First-principles data

RPBE on rescaled r²SCAN geometries run on HfN in Fm-3m, He trapped at a vacancy of N, He next to 3 Hf and 3 N (remark: not checked against measurements) finished: binding energy of interstitial helium to the vacancy excluding ZPE (positive for attraction) = 0.68 eV, energy released when the vacancy captures an interstitial He atom (positive if exothermic, with r²SCAN zero-point correction) = 0.72 eV
r²SCAN+rVV10 on rescaled r²SCAN geometries run on NiAl in Pm-3m, helium trapped by the aluminum vacancy, 7 Al and 7 Ni neighbouring He, after migration of one Ni from its own sublattice to that of Al (remark: not checked against measurements; the lone vacancy reconstructs, with one Ni atom moved from its own site to a site of Al) finished: binding energy of interstitial helium to the vacancy excluding ZPE (positive for attraction) = 3.08 eV, energy released when the vacancy captures an interstitial He atom (positive if exothermic, with r²SCAN zero-point correction) = 3.08 eV